DFT results

* alpha-Al2O3 [R-3c], pair made of zinc on the aluminum site and zinc on the aluminum site, charge state +1, total spin 3/2, approximate point group C1: r2SCAN on HSE06 geometries (remark: the ground state is unsure) net unpaired spin on all aluminum atoms combined -0.04 electrons, net unpaired spin on all oxygen atoms combined 2.69 electrons, net unpaired spin on all zinc atoms combined 0.35 electrons
* w-AlN, pair made of carbon on the nitrogen site and scandium on the aluminum site, defect charge 0, electron spin 1/2, point symmetry close to C_3v: HSE06 net unpaired spin on all aluminum atoms combined 0.04 electrons, net unpaired spin on all carbon atoms combined 0.68 electrons, net unpaired spin on all nitrogen atoms combined 0.15 electrons, net unpaired spin on all scandium atoms combined 0.14 electrons
* ordered Hf0.5Zr0.5O2 [Pc], pair made of aluminum on the hafnium site and lanthanum on the hafnium site, ferroelectric orthorhombic phase with alternating (001) planes of Hf and Zr, q = -1, S = 1/2, near-C1 symmetry: HSE06 (remark: this charge is never the stable one) net unpaired spin on all aluminum atoms combined -0.01 electrons, net unpaired spin on all hafnium atoms combined 0.00 electrons, net unpaired spin on all lanthanum atoms combined 0.01 electrons, net unpaired spin on all oxygen atoms combined 1.01 electrons, net unpaired spin on all zirconium atoms combined -0.01 electrons